crystal  symmetry  case  method  remark  result
monoclinic Bi3Cd2PSn2  C2  -  r²SCAN+rVV10, harmonic  -  lowest Γ-point optical phonon frequency (r2SCAN, negative if imaginary) 21 cm⁻¹; highest q = 0 phonon frequency from the analytic part of the r2SCAN dynamical matrix 303 cm⁻¹; lowest r2SCAN vibrational frequency among modes that double the unit cell (negative for an imaginary mode) 18 cm⁻¹; highest r2SCAN phonon frequency 309 cm⁻¹; mean vibrational frequency from the r²SCAN functional 116 cm⁻¹; ratio of upper to lower edge energy of the lowest-energy phonon gap with the r2SCAN meta-GGA (taken as 1 if gapless) 1.12
trigonal Ca2O3V  P-3m1  -  r²SCAN+U, with HSE06's ε∞  -  maximum zone-center phonon frequency with LO-TO splitting 594 cm⁻¹; maximum principal refractive index n_max 2.03
monoclinic AlGaTe3  Cc  -  hybrid DFT (HSE06)  -  lattice thermal conductivity κa at 300 K (Boltzmann transport, HSE06 hybrid functional) 3.93 W/mK; κ_lat along the b axis at 300 K from the phonon Boltzmann equation in HSE06 3.09 W/mK; lattice thermal conductivity along the c axis at 300 K (BTE, HSE06) 4.70 W/mK; phonon mean free path at 50% cumulative lattice thermal conductivity at 300 K (BTE, HSE06) 97.5 nm; κL,avg (300 K, isotopically pure, BTE, HSE06) 3.94 W/mK; Γ_4ph/Γ_total of heat-carrying modes (300 K, BTE, HSE06) 11.8 %
tetragonal GaNaSe4Zn2  I-42m  -  DFT (r2SCAN)  -  D_calc 4.55 g/cc; energy above the lowest-energy combination of other phases 48 meV atom⁻¹; cohesive energy per atom 3.01 eV per atom
monoclinic Al2S5Zn2  P2_1  -  DFT (r2SCAN)  -  r2SCAN-BTE κl ∥ a at 300 K 8.45 W/mK; κL along b at 300 K (r2SCAN, phonon BTE) 10.48 W/mK; κL along c at 300 K (r2SCAN-BTE) 7.64 W/mK; thermal-conductivity-weighted median phonon mean free path at 300 K from r2SCAN BTE calculations 203.2 nm; average lattice thermal conductivity κL at 300 K without isotope scattering (Boltzmann transport equation, r2SCAN) 8.99 W/mK; four-phonon scattering fraction for heat-carrying modes at 300 K from the Boltzmann transport equation with r2SCAN 6.9 %
CuAuSiO3  Cm  no spin  DFT (r2SCAN)  -  heat of formation -1.43 eV per atom
HgZn2Te3  Cc  -  r²SCAN+rVV10  -  r2SCAN-BTE κl ∥ a at 300 K 1.75 W/mK; κL along b at 300 K (r2SCAN, phonon BTE) 1.46 W/mK; κL along c at 300 K (r2SCAN-BTE) 1.75 W/mK; thermal-conductivity-weighted median phonon mean free path at 300 K from r2SCAN BTE calculations 95.0 nm; average lattice thermal conductivity κL at 300 K without isotope scattering (Boltzmann transport equation, r2SCAN) 1.68 W/mK; four-phonon scattering fraction for heat-carrying modes at 300 K from the Boltzmann transport equation with r2SCAN 24.2 %
orthorhombic BaCr2O6  Cmcm  -  r²SCAN+U  the magnetic order is undecided  maximum atomic magnetic moment μ_max 0.85 μ_B; saturation magnetisation μ_0M_s 0.00 T; magnetic energy difference ΔE = E_other − EFM (lowest-energy other order) 0.0 meV per magnetic atom